{"formula": "hexagonal ZnLaSi", "sg": "No. 187", "case": "Ag dopant on a Zn site, substituted fraction x = 1/8", "xc": "PBEsol", "substitution energy E_sub [eV]": 0.37}